DFT results

| Compound | Space group | System | experiment | Theory | Remark | Result |
|---|---|---|---|---|---|---|
| lanthanum sesquisulfide | C2/m | Bi dopant on a S site (Bi_S) (site 2 of 2), Bi doping level: 16.7% | undoped La2S3 (phase not stated): band gap 2.91 eV | DD-r2SCANH | - | calculated maximum gap around the Fermi energy 1.380 eV; calculated E_gap (HOMO-LUMO) 1.380 eV; cell spin magnetic moment 1 μ_B; highest spin moment of any atom 0.574 μ_B |
| Rb3KNa2Bi2 | P3m1 | - | - | r2SCAN+rVV10 | - | calculated maximum gap around the Fermi energy 0.262 eV; calculated E_gap (HOMO-LUMO) 0.262 eV |
| Na2SrPbCl6 | R3 | neutral Na vacancy (site 1 of 2), 40-atom cell | - | WC | doubtful: the moment doesn't fit the electron count, so bands are partly filled on this k-mesh | calculated maximum gap around the Fermi energy 4.285 eV; calculated E_gap (HOMO-LUMO) 0.000 eV |
| MoZrO5 | C2/c | Cl dopant on an O site (Cl_O) (site 2 of 3), on 1 of 20 sublattice sites | - | r2SCAN meta-GGA | - | calculated maximum gap around the Fermi energy 1.755 eV; calculated E_gap (HOMO-LUMO) 0.849 eV |